Relaxed structures from a DFT study of interstitial Pd in Mg3CdTe4 (P-43m)

They can include metastable forms and reference structures, such as a clean host or a free molecule. Learned potentials proposed many of the starting structures, and made any amorphous part.

A periodic cell (Cd6Mg18PdTe24, charge +3, net moment 3 μB), relaxed in DD-RSH-CAM:
49
Lattice="6.4584 -6.4584 6.4584 6.4584 -6.4584 -6.4584 6.4584 12.9167 0" pbc="T T T"
Te 8.142 -4.747 -4.785
Te 11.227 -1.702 -4.785
Te 11.27 4.825 -4.749
Mg 9.674 -6.622 -3.237
Mg 6.246 -3.237 -3.237
Pd 9.688 -3.229 -3.227
Mg 9.699 0.173 -3.238
Mg 12.917 3.228 -3.207
Mg 9.641 6.462 -3.213
Te 11.246 -4.77 -1.718
Te 8.13 -1.684 -1.724
Te 4.836 1.605 -1.704
Te 11.278 -11.222 -1.617
Te 1.664 -1.653 -1.618
Te 14.599 -1.606 -1.615
Te 11.31 1.641 -1.618
Te 8.105 4.761 -1.623
Te 14.527 4.815 -1.62
Te 11.24 8.062 -1.613
Mg 3.229 3.232 -0.188
Cd 6.692 6.662 -0.187
Mg 16.178 -3.182 0.011
Cd 12.952 0.015 0.003
Mg 16.073 3.201 0.005
Mg 9.763 3.256 0.004
Cd 12.886 6.435 0.005
Mg 9.659 9.639 0.009
Mg 9.686 -3.228 0.136
Cd 13.098 -6.642 0.188
Cd 6.277 0.185 0.195
Te 11.193 -8.069 1.603
Te 8.066 -4.837 1.622
Te 14.538 -4.754 1.613
Te 4.83 -1.701 1.617
Te 11.306 -1.619 1.623
Te 8.182 1.618 1.607
Te 14.538 1.634 1.669
Te 11.296 4.822 1.671
Te 8.109 8.092 1.71
Mg 9.622 -6.451 3.22
Mg 6.469 -3.263 3.219
Mg 12.902 -3.194 3.221
Mg 9.754 -0.001 3.222
Mg 6.666 3.243 3.221
Mg 12.915 3.225 3.239
Mg 9.739 6.458 3.247
Te 8.08 -1.603 4.75
Te 11.258 1.647 4.849
Cd 12.692 6.245 6.267

A periodic cell (Cd6Mg18PdTe24, charge +2, net moment 2 μB), relaxed in DD-RSH-CAM:
49
Lattice="6.4584 -6.4584 6.4584 6.4584 -6.4584 -6.4584 6.4584 12.9167 0" pbc="T T T"
Te 8.238 -4.81 -4.844
Te 8.087 1.618 -4.825
Te 11.344 4.86 -4.804
Mg 9.701 -0.04 -3.271
Mg 6.454 -3.212 -3.249
Mg 6.482 3.221 -3.197
Mg 12.887 3.176 -3.23
Mg 9.726 6.48 -3.226
Mg 9.496 -6.604 -3.08
Mg 13.098 -3.111 -3.105
Te 11.257 -4.81 -1.83
Te 8.146 -1.69 -1.694
Te 8.143 4.798 -1.67
Te 11.315 -11.22 -1.624
Te 4.851 -4.788 -1.626
Te 11.261 1.565 -1.644
Te 14.658 -1.572 -1.534
Te 4.796 1.647 -1.493
Te 14.445 4.724 -1.522
Mg 3.086 3.389 -0.162
Cd 6.582 -0.096 -0.089
Cd 6.544 6.427 -0.052
Cd 12.905 -6.428 -0.028
Mg 9.689 -3.248 -0.017
Cd 12.922 0.007 0.048
Mg 9.7 3.216 -0.037
Mg 9.645 9.696 -0.037
Mg 16.208 -3.232 0.064
Mg 16.15 3.211 0.061
Cd 12.851 6.454 0.065
Te 11.29 -8.042 1.635
Te 8.094 -4.805 1.632
Te 11.286 -1.695 1.635
Te 4.741 -1.477 1.622
Pd 4.707 1.658 1.638
Te 8.009 1.652 1.633
Te 4.854 4.643 1.614
Te 8.106 8.08 1.641
Te 14.554 1.63 1.677
Te 11.235 4.781 1.666
Mg 9.66 -6.45 3.249
Mg 6.419 -3.196 3.167
Mg 9.724 0.008 3.182
Mg 12.882 3.189 3.239
Mg 9.731 6.491 3.25
Te 8.007 -1.536 4.698
Te 14.547 4.804 4.779
Te 11.269 1.585 4.86
Cd 12.936 6.428 6.384

A periodic cell (Cd6Mg18PdTe24, charge +1, net moment 1 μB), relaxed in DD-RSH-CAM with forces of up to 0.11 eV/Å left:
49
Lattice="6.4584 -6.4584 6.4584 6.4584 -6.4584 -6.4584 6.4584 12.9167 0" pbc="T T T"
Te 7.98 -4.851 -4.852
Te 11.314 -1.565 -4.833
Te 8.093 1.663 -4.827
Te 11.276 4.802 -4.823
Pd 9.989 -3.586 -3.598
Mg 9.696 6.461 -3.251
Mg 9.728 -6.494 -3.235
Mg 6.377 -3.21 -3.219
Mg 9.688 0.062 -3.214
Mg 12.915 3.227 -3.23
Te 8.104 -8.093 -1.666
Te 8.109 -1.653 -1.679
Te 14.564 -1.651 -1.651
Te 8.139 4.771 -1.669
Te 8.137 11.232 -1.67
Te 11.314 -4.832 -1.58
Te 4.844 1.606 -1.648
Te 11.297 1.645 -1.625
Te 11.266 8.078 -1.63
Cd 6.635 6.538 -0.124
Mg 3.245 -3.246 0.017
Mg 9.674 -3.212 0.033
Mg 16.152 -3.23 -0.014
Cd 6.481 -0.012 -0.003
Cd 12.938 -0.01 -0.019
Mg 3.288 3.201 -0.029
Mg 9.715 3.219 0.024
Mg 16.126 3.223 -0.022
Cd 12.926 6.44 -0.019
Cd 13.075 -6.589 0.069
Te 11.251 -8.078 1.604
Te 8.086 -4.827 1.623
Te 4.845 -1.644 1.629
Te 11.286 -1.625 1.624
Te 8.109 1.617 1.637
Te 14.563 1.625 1.62
Te 11.304 4.814 1.637
Te 8.119 8.095 1.665
Mg 9.676 -6.444 3.213
Mg 6.455 -3.259 3.22
Mg 12.89 -3.222 3.218
Mg 9.71 -0.007 3.228
Mg 6.502 3.214 3.216
Mg 12.924 3.199 3.208
Mg 9.707 6.43 3.223
Te 8.139 -1.691 4.791
Te 11.289 1.621 4.83
Te 11.273 8.092 4.814
Cd 12.838 6.313 6.322

A periodic cell (Cd6Mg18PdTe24), relaxed in DD-RSH-CAM:
49
Lattice="6.4584 -6.4584 6.4584 6.4584 -6.4584 -6.4584 6.4584 12.9167 0" pbc="T T T"
Te 7.985 -4.872 -4.873
Te 8.095 1.633 -4.813
Te 11.277 4.788 -4.834
Pd 10.024 -3.559 -3.557
Mg 9.713 -6.371 -3.258
Mg 12.826 -3.257 -3.252
Mg 9.716 6.463 -3.256
Mg 6.461 -3.249 -3.229
Mg 9.709 0.004 -3.233
Mg 12.929 3.228 -3.225
Te 8.135 -8.078 -1.681
Te 1.683 -1.678 -1.679
Te 8.122 -1.656 -1.662
Te 14.541 -1.683 -1.677
Te 8.143 4.783 -1.686
Te 4.827 1.632 -1.625
Te 11.293 1.639 -1.632
Te 11.284 8.084 -1.628
Te 11.328 -4.878 -1.526
Cd 6.579 6.517 -0.125
Mg 9.689 -9.683 -0.021
Cd 13.03 -6.592 0.049
Cd 6.49 -6.481 -0.027
Mg 3.263 -3.227 0.02
Mg 9.698 -3.237 -0.002
Mg 16.128 -3.247 -0.013
Cd 6.476 -0.008 -0.003
Cd 12.938 -0.03 -0.032
Mg 9.696 3.209 0.018
Mg 3.275 3.188 0.094
Te 11.27 -8.111 1.647
Te 8.089 -4.82 1.631
Te 4.834 -1.621 1.65
Te 11.277 -1.625 1.63
Te 14.569 1.619 1.605
Te 11.297 4.817 1.625
Te 4.875 4.936 1.585
Te 8.113 8.099 1.638
Te 8.088 1.637 1.651
Mg 9.7 -6.432 3.217
Mg 6.461 -3.233 3.226
Mg 12.891 -3.237 3.217
Mg 9.682 -0.005 3.228
Mg 12.931 3.21 3.191
Mg 9.679 6.424 3.215
Te 8.16 -1.708 4.822
Te 11.282 1.647 4.798
Te 11.263 8.084 4.794
Cd 12.86 6.343 6.334

A periodic cell (Cd6Mg18PdTe24, charge -1, net moment 1 μB), relaxed in DD-RSH-CAM:
49
Lattice="6.4584 -6.4584 6.4584 6.4584 -6.4584 -6.4584 6.4584 12.9167 0" pbc="T T T"
Te 11.444 4.938 -4.967
Te 11.265 -1.693 -4.837
Te 8.14 1.634 -4.817
Te 8.11 -4.846 -4.634
Mg 12.819 3.258 -3.308
Mg 9.781 6.338 -3.316
Mg 9.681 -6.548 -3.152
Mg 6.418 -3.264 -3.152
Mg 9.698 -0.036 -3.237
Mg 6.498 3.22 -3.237
Te 8.126 4.812 -1.654
Te 11.298 -4.876 -1.619
Te 14.532 -1.741 -1.606
Te 8.096 -1.643 -1.63
Te 4.933 1.609 -1.633
Te 11.283 1.602 -1.646
Te 17.567 1.601 -1.641
Te 14.519 4.716 -1.617
Te 11.228 8.031 -1.614
Te 8.114 11.078 -1.64
Mg 9.686 -3.265 -0.033
Cd 12.918 -0.047 -0.015
Mg 3.153 3.133 0.041
Mg 9.674 3.184 -0.026
Cd 6.449 6.408 -0.016
Cd 12.858 6.356 -0.034
Cd 12.896 -6.463 0.094
Mg 16.246 -3.178 0.092
Cd 6.457 -0.079 0.064
Mg 16.103 3.182 0.068
Mg 9.665 9.588 0.07
Te 8.08 -4.874 1.527
Te 11.267 -1.678 1.635
Te 8.095 1.615 1.633
Te 11.263 -8.133 1.679
Te 4.806 -1.702 1.672
Te 14.534 1.549 1.669
Te 11.247 4.749 1.659
Te 8.04 8.019 1.678
Mg 9.689 -0.014 3.227
Mg 12.887 3.137 3.236
Mg 6.437 3.18 3.225
Mg 9.619 6.367 3.247
Mg 9.629 -6.531 3.3
Mg 6.407 -3.337 3.291
Pd 8.824 -4.117 4.086
Te 8.067 -1.564 4.827
Te 11.248 1.597 4.848
Cd 7.251 -5.702 5.678

A periodic cell (Cd6Mg18PdTe24, charge -2), relaxed in DD-RSH-CAM:
49
Lattice="6.4584 -6.4584 6.4584 6.4584 -6.4584 -6.4584 6.4584 12.9167 0" pbc="T T T"
Te 11.439 4.928 -4.957
Te 8.168 1.646 -4.828
Te 8.063 -4.889 -4.529
Mg 9.711 -0.034 -3.26
Mg 12.824 3.252 -3.307
Mg 9.789 6.357 -3.317
Mg 6.538 3.234 -3.246
Mg 9.694 -6.561 -3.128
Mg 6.411 -3.24 -3.124
Te 5 1.641 -1.654
Te 11.288 1.601 -1.651
Te 8.147 4.838 -1.653
Te 11.335 -4.886 -1.634
Te 14.52 -1.758 -1.631
Te 8.092 -1.592 -1.639
Te 17.485 1.55 -1.589
Te 14.521 4.694 -1.61
Te 11.212 8.041 -1.601
Te 8.092 11.002 -1.591
Mg 9.695 -3.254 -0.11
Cd 12.903 6.4 -0.063
Cd 12.915 -0.069 -0.017
Mg 3.038 3.021 0.014
Mg 9.702 3.212 -0.028
Cd 6.409 6.386 -0.015
Cd 12.905 -6.485 0.107
Mg 16.252 -3.173 0.073
Cd 6.426 -0.065 0.078
Mg 16.103 3.188 0.092
Mg 9.675 9.584 0.105
Te 8.116 -4.831 1.453
Te 11.259 -1.686 1.629
Te 8.113 1.641 1.61
Te 4.748 4.72 1.581
Te 11.229 -8.098 1.719
Te 4.845 -1.74 1.721
Te 14.518 1.534 1.665
Te 11.277 4.778 1.655
Te 8.013 7.997 1.67
Mg 9.687 0.008 3.207
Mg 12.903 3.137 3.236
Mg 6.424 3.18 3.188
Mg 9.604 6.368 3.241
Mg 9.539 -6.499 3.389
Mg 6.433 -3.439 3.393
Pd 8.851 -4.1 4.057
Te 8.079 -1.501 4.803
Te 11.25 1.603 4.83
Cd 7.348 -5.61 5.587

A periodic cell (Cd6Mg18PdTe24, charge +4), relaxed in DD-RSH-CAM:
49
Lattice="6.4584 -6.4584 6.4584 6.4584 -6.4584 -6.4584 6.4584 12.9167 0" pbc="T T T"
Te 8.135 1.628 -4.782
Te 11.291 4.844 -4.706
Te 8.013 -4.405 -4.465
Te 11.419 -2.027 -4.513
Mg 5.736 -3.199 -3.267
Mg 9.654 -6.484 -3.218
Mg 9.708 0.003 -3.206
Mg 12.921 3.219 -3.201
Mg 9.553 6.414 -3.23
Pd 9.67 -3.102 -2.988
Te 11.472 -4.588 -1.951
Te 7.806 -1.796 -1.842
Te 8.056 -8.042 -1.671
Te 4.748 1.625 -1.665
Te 11.32 1.568 -1.678
Te 11.325 -11.154 -1.618
Te 8.064 4.686 -1.628
Te 8.111 11.259 -1.632
Te 14.779 -1.563 -1.53
Te 11.062 8.004 -1.541
Cd 6.848 6.775 -0.318
Mg 3.222 3.24 -0.057
Mg 9.832 3.236 -0.067
Mg 16.009 3.211 -0.062
Mg 9.678 -3.23 0.014
Cd 12.957 -0.007 -0.026
Cd 12.872 6.448 -0.022
Mg 16.243 -3.234 0.099
Mg 9.605 9.679 0.088
Cd 6.2 0.256 0.242
Cd 13.191 -6.725 0.263
Te 11.02 -7.912 1.478
Te 8.026 -4.758 1.545
Te 11.343 -1.712 1.544
Te 8.363 1.45 1.473
Te 14.529 1.63 1.633
Te 11.301 4.816 1.639
Te 4.78 -1.631 1.665
Te 8.104 8.066 1.751
Mg 9.507 -6.362 3.211
Mg 12.871 -3.271 3.211
Mg 6.496 -3.189 3.204
Mg 9.876 -0.095 3.208
Mg 7.201 3.186 3.192
Mg 12.916 3.221 3.201
Mg 9.825 6.492 3.242
Te 8.153 -1.61 4.781
Te 11.275 1.641 4.839
Cd 12.542 6.12 6.131

A periodic cell (Cd6Mg18PdTe24, charge +3, net moment 1 μB), relaxed in DD-RSH-CAM with forces of up to 0.16 eV/Å left:
49
Lattice="6.4584 -6.4584 6.4584 6.4584 -6.4584 -6.4584 6.4584 12.9167 0" pbc="T T T"
Te 7.977 -4.73 -4.778
Te 8.173 1.634 -4.791
Te 11.307 4.821 -4.746
Te 11.197 -2.111 -4.455
Mg 9.566 -6.541 -3.288
Mg 6.145 -3.208 -3.217
Mg 12.938 3.229 -3.2
Mg 9.646 6.438 -3.24
Mg 9.646 -0.001 -3.107
Pd 9.338 -3.155 -3.037
Te 11.236 -4.532 -2.036
Te 11.343 1.579 -1.67
Te 4.781 1.655 -1.68
Te 8.12 4.713 -1.656
Te 11.303 -11.183 -1.632
Te 1.657 -1.637 -1.636
Te 7.797 -1.523 -1.574
Te 14.512 4.853 -1.616
Te 11.164 8.066 -1.595
Te 14.731 -1.575 -1.549
Cd 6.893 6.805 -0.363
Mg 3.155 3.158 -0.109
Mg 3.212 -3.205 0.044
Mg 9.589 -3.133 -0.003
Cd 12.96 0.002 0.004
Mg 9.825 3.217 -0.047
Mg 16.062 3.216 -0.026
Cd 12.873 6.487 -0.005
Mg 16.249 -3.233 0.054
Cd 6.232 0.187 0.179
Cd 13.245 -6.797 0.349
Te 8.3 1.51 1.521
Te 11.131 -8.025 1.589
Te 8.071 -4.777 1.578
Te 11.34 -1.709 1.554
Te 11.299 4.827 1.633
Te 4.785 -1.635 1.686
Te 14.549 1.632 1.652
Te 8.134 8.102 1.711
Mg 9.589 -6.384 3.221
Mg 12.903 -3.263 3.201
Mg 6.483 -3.211 3.202
Mg 9.846 -0.074 3.182
Mg 7.044 3.188 3.215
Mg 12.929 3.251 3.199
Mg 9.796 6.482 3.233
Te 8.134 -1.598 4.765
Te 11.291 1.638 4.808
Cd 12.677 6.254 6.244

A periodic cell (Cd6Mg18PdTe24, charge +2), relaxed in DD-RSH-CAM:
49
Lattice="6.4584 -6.4584 6.4584 6.4584 -6.4584 -6.4584 6.4584 12.9167 0" pbc="T T T"
Te 7.752 -4.719 -4.804
Te 8.098 1.512 -4.795
Te 11.236 4.835 -4.779
Mg 9.735 -0.18 -3.273
Mg 9.255 -6.386 -3.215
Mg 6.165 -3.093 -3.22
Mg 12.863 3.204 -3.234
Mg 9.693 6.511 -3.191
Mg 6.544 3.13 -3.111
Te 11.28 -4.812 -2.012
Te 11.199 -11.092 -1.694
Te 8.069 -1.722 -1.706
Te 11.336 1.46 -1.702
Te 14.712 -1.631 -1.562
Te 8.22 4.73 -1.631
Te 14.383 4.844 -1.57
Te 4.713 -4.713 -1.526
Te 4.8 1.651 -1.268
Cd 12.879 -6.442 -0.075
Mg 9.717 -3.238 -0.093
Cd 19.145 0.055 -0.066
Mg 9.919 3.2 -0.065
Mg 3.097 -3.071 0.009
Cd 12.99 -0.056 0.04
Cd 6.843 0.021 0.037
Mg 2.887 3.262 0.029
Mg 16.053 3.314 0.033
Cd 6.629 6.366 -0.029
Cd 6.401 -6.345 0.084
Mg 16.188 -3.312 0.088
Te 11.115 -7.867 1.623
Te 11.401 -1.829 1.622
Te 4.711 -1.215 1.625
Pd 4.823 1.634 1.608
Te 4.92 4.446 1.61
Te 8.069 -4.658 1.656
Te 8.444 1.599 1.668
Te 14.543 1.651 1.67
Te 11.308 4.839 1.681
Te 8.096 8.114 1.656
Mg 6.367 -3.035 3.176
Mg 9.934 -0.125 3.249
Mg 6.855 3.204 3.245
Mg 9.724 6.503 3.23
Mg 9.552 -6.324 3.349
Mg 12.893 3.204 3.274
Te 8.07 -1.547 4.743
Te 14.424 4.922 4.841
Te 11.353 1.544 4.929
